DFT results

At the PBEsol+DMFT level, substitutional Sb on the S site (site 1 of 2) in orthorhombic CsCoS2 (No. 71) (1/16 substitution) shows a largest lasting magnetic moment of any d shell in the paramagnetic regime of 0.799 μ_B and a maximum short-time (τ = 0) d-shell moment of 1.705 μ_B.

At the PBEsol+DMFT level, tetragonal V5Sb4 (No. 87) shows a largest lasting magnetic moment of any d shell in the paramagnetic regime of 0.425 μ_B and a maximum short-time (τ = 0) d-shell moment of 2.002 μ_B.

According to PBEsol+DMFT, substitutional Sn on the Ta site in rhombohedral Ta2Fe3Ni (No. 166) (1/8 substitution) has a largest lasting magnetic moment of any d shell in the paramagnetic regime of 0.926 μ_B and a maximum short-time (τ = 0) d-shell moment of 1.962 μ_B.

At the PBEsol+DMFT level, a neutral Pd monovacancy in orthorhombic K2PdO2 (No. 36) (supercell of 30 atoms) shows a largest lasting magnetic moment of any d shell in the paramagnetic regime of 0.025 μ_B and a maximum short-time (τ = 0) d-shell moment of 0.829 μ_B.

According to PBEsol+DMFT, substitutional Mg on the Ni site in nickel aluminate spinel (1/4 substitution) has a largest lasting magnetic moment of any d shell in the paramagnetic regime of 1.934 μ_B and a maximum short-time (τ = 0) d-shell moment of 1.954 μ_B.

At the PBEsol+DMFT level, a (110)-oriented film of Mn2FeGe (approx. thickness 8 Å, Re instead of the outermost Mn) shows a largest lasting magnetic moment of any d shell in the paramagnetic regime of 2.547 μ_B and a maximum short-time (τ = 0) d-shell moment of 2.933 μ_B.

At the PBEsol+DMFT level, the tetragonal Hf2CrRh(110) surface (No. 123) (6.8 Å thick film) shows a largest lasting magnetic moment of any d shell in the paramagnetic regime of 3.411 μ_B and a maximum short-time (τ = 0) d-shell moment of 3.669 μ_B.

According to PBEsol+DMFT, tetragonal Ti2VGe2 (No. 127) has a largest lasting magnetic moment of any d shell in the paramagnetic regime of 0.427 μ_B, a maximum short-time (τ = 0) d-shell moment of 1.994 μ_B and a QP mass enhancement of 1.342.